Within revPBE, the (11-20) surface of Hg2PBr (space group R3m) (6.4 Å film) is found to have a valence band maximum below the vacuum level of 5.30 eV.
Within AM05, the (110) surface of TiTaSi4 (space group F222) (6.2 Å film) is found to have an E_vac − E_F of 3.99 eV.
The (11-20) surface of ZrTaNb2N4 (space group P3m1) (7.5 Å film) was studied in r2SCAN+D3(BJ)-ATM, where its near-Fermi-level density of states (DOS, window half-width ≈ 0.2 eV) equals 0.549 states/eV per atom.
Within PBE, GaAl2AsP2 (space group Imm2) is found to have a G_Hill of 45.37 GPa, an isotropic Young's modulus in the Voigt–Reuss–Hill (VRH) scheme of 113.4 GPa and an E_mix (ref. GaAl2P3 and GaAl2As3, both Imm2) of 1.186 meV per atom.
Within HSEsol, the (110) surface of HgTe (space group F-43m) (11.5 Å film) is found to have a calculated E_g^dir of 0.955 eV. Experiment gives bulk HgTe (F-43m) a band gap of 0.0 eV (300 K).
Sb2SeSTe (space group P2/m) was studied in r2SCAN+rVV10, where its highest Γ-point phonon frequency of the simulation cell equals 239.7 cm^-1 and its E_mix (ref. Sb2Se2Te and Sb2S2Te, both R-3m) equals 0.281 meV per atom.
Within mBJ, GaAl2AsSb2 (space group Cm) is found to have a calculated maximum bandgap in the neighbourhood of the Fermi energy of 1.253 eV and a calculated energy gap between occupied and unoccupied states of 1.253 eV.
Within PBEsol, the (11-20) surface of LaAgO2 (space group R-3m) (7.6 Å film) is found to have an average nearest-neighbor distance ⟨d_NN⟩ of 2.078 Å, a vertical distance between the film's topmost and bottommost nuclei of 5.346 Å and a min. internuclear distance of 1.996 Å.
Within HSE06@PBE, a hexagonal yttrium oxysulphide(11-20) slab (3.8 Å slab) is found to have a calculated E_g^dir of 3.923 eV.
a Sc3Ga2N5(1 1 0) slab (space group I4/mmm) (8.8 Å slab) was studied in PBEsol, where its average nearest-neighbor distance ⟨d_NN⟩ equals 2.124 Å, its vertical distance between the film's topmost and bottommost nuclei equals 6.597 Å and its min. internuclear distance equals 2.063 Å.
tetragonal LaVO4 (space group I41/amd) was studied in HSE06, where its calculated E_g^dir equals 4.534 eV.
Y2In2AlN5 (space group C2/m) was studied in PBEsol, where its cell parameter a equals 5.717 Å, its b equals 3.303 Å, its c-axis length equals 13.27 Å, its density equals 6.756 g/cc, its average nearest-neighbor distance ⟨d_NN⟩ equals 2.295 Å and its avg. distance from Al to its 6 NNs equals 2.205 Å.
In2GaN3 (space group P3m1) was studied in TPSS, where its calculated energy gap between occupied and unoccupied states equals 0.016 eV.
Y2AlSnGe2 (space group C2/m) was studied in PBE, where its near-Fermi-level density of states (DOS, window half-width ≈ 0.2 eV) equals 0.409 states/eV per atom.
Within HSE06@PBE, a sheet of W3S4Se2 (space group Cm) (1 layer) is found to have a calculated electronic band gap of 2.40 eV.
Within PET-OMat-S (machine-learned potential), a (0 0 1)-oriented surface of clausthalite (lead(II) selenide) (15.3 Å slab) is found to have a surface energy per unit area of 0.18 J/m².
a rutile vanadium dioxide(0 0 1) slab (5.4 Å slab) was studied in PBEsol, where its E_vac − E_F equals 5.05 eV. In experiments on VO2 (P21/c), the work function is 4.81 eV.
Within LDA, neutral Se_S (site 1 of 5) in Cd7S5Se2 (space group R3m) (vs. pure elements, 42 atoms/cell) (remark: doubtful: it includes the strain energy of another functional's geometry) is found to have a defect formation energy of 0.13 eV.
A slab cut parallel to the (001) plane of CrO2 (chromium dioxide) (slab thickness of about 7 Å) was studied in WC, where its near-Fermi-level density of states (DOS, window half-width ≈ 0.2 eV) equals 0.159 states/eV per atom, its spin polarization near the Fermi level equals 90.07 % and its highest spin moment of any atom equals 1.970 Bohr magnetons.
Within PET-OMAD-S (machine-learned potential), Y2Al3In3N8 (space group Cmm2) is found to have a mean atomic volume of 13.9 Å³/atom.
Neutral Se_S in Pt3SSe5 (space group P3m1) (calculated in a cell of 36 atoms) was studied in PBE+D3(BJ), where its mean radial displacement of the defect's first coordination shell (positive outward) equals 0.040 Å and its largest atomic shift in the host crystal equals 0.091 Å.
Within LDA, TiNbRu4Al2 (space group P4/mmm) (remark: doubtful) is found to have a near-Fermi-level density of states (DOS, window half-width ≈ 0.4 eV) of 0.451 states/eV per atom.
Nb_W in TaWMoN3 (space group R3) (+0.75% biaxial strain in the (0001) plane, 1/4 doping) was studied in PBE, where its substitution energy E_sub equals -2.21 eV.
NaLiTaNbO6 (space group R3) was studied in r2SCANh, where its calculated electronic band gap equals 5.51 eV.